First-principles data

- tetragonal W₂Nb₂Ge₃Si₅ [P4mm]: vdW-DF3-opt1 electronic density of states near the Fermi level (within about 0.4 eV) 0.275 states/eV per atom
- A15 Nb₃Ir: GGA-PBEsol electronic density of states near the Fermi level (within about 0.4 eV) 0.763 states/eV per atom, largest normal-mode wavenumber at the simulation cell's Brillouin-zone center 291.5 1/cm
- tetragonal Pt₂Pd₃Li [P4/mmm]: AM05 electronic density of states near the Fermi level (within about 0.4 eV) 1.215 states/eV per atom
- Ag2Au4In [Cm]: r²SCAN electronic density of states near the Fermi level (within about 0.4 eV) 0.267 states/eV per atom, largest normal-mode wavenumber at the simulation cell's Brillouin-zone center 137.7 1/cm, enthalpy of mixing ΔH_mix from the C2/m end members Ag₆In and Au₆In -53.30 meV per atom
- orthorhombic MgNi₂Sb [Immm]: BLYP electronic density of states near the Fermi level (within about 0.4 eV) 0.567 states/eV per atom
- monoclinic HfTaSe₄ [C2/m]: r²SCAN electronic density of states near the Fermi level (within about 0.4 eV) 0.338 states/eV per atom
- La3Bi6SbAs2 [C2/m], -1% biaxial strain in the (010) plane: GGA-PBEsol electronic density of states near the Fermi level (within about 0.4 eV) 0.533 states/eV per atom, ΔE vs. the undeformed cell 2.105 meV per atom, average of the two in-plane principal stresses (tension taken as positive) -1.272 GPa
- Zr3PtSe8 [P-3m1], at 1.5 GPa: OFR2 electronic density of states near the Fermi level (within about 0.4 eV) 0.162 states/eV per atom
- hexagonal Si₅C [P-6m2], [1-100] axis strained uniaxially by -1%: r²SCAN electronic density of states near the Fermi level (within about 0.4 eV) 0.110 states/eV per atom, ΔE vs. the undeformed cell 0.768 meV per atom, tension-positive uniaxial stress -1.513 GPa
- tetragonal Ca₂PtFeN [P4/mmm]: HSE electronic density of states near the Fermi level (within about 0.4 eV) 0.165 states/eV per atom, near-E_F spin polarization -43.93 %, maximum local spin moment 2.963 μ_B
- monoclinic ordered Zr₀.₅Ti₀.₅Ta₅ [C2/m]: rev-vdW-DF2 electronic density of states near the Fermi level (within about 0.4 eV) 1.397 states/eV per atom
- tetragonal ZrCo₂Al [I4/mmm]: HSE electronic density of states near the Fermi level (within about 0.4 eV) 0.452 states/eV per atom, near-E_F spin polarization -27.28 %, maximum local spin moment 1.771 μ_B
- tetragonal FeCoSn₄ [I422]: PBEsol+SOC electronic density of states near the Fermi level (within about 0.4 eV) 0.778 states/eV per atom, maximum local spin moment 1.851 μ_B, max. abs. orbital moment on a single atom 0.079 μ_B
- monoclinic Nb₉Fe₂Ru [C2/m]: r²SCAN electronic density of states near the Fermi level (within about 0.4 eV) 0.684 states/eV per atom
- rhombohedral SrCaMg₃Ga [R3m]: r²SCAN electronic density of states near the Fermi level (within about 0.4 eV) 0.599 states/eV per atom, largest normal-mode wavenumber at the simulation cell's Brillouin-zone center 291.0 1/cm, enthalpy of mixing ΔH_mix from the R-3m end members Ca₂Mg₃Ga and Sr₂Mg₃Ga 4.188 meV per atom
- tetragonal Au₄Si [I-42m]: HSE electronic density of states near the Fermi level (within about 0.4 eV) 0.095 states/eV per atom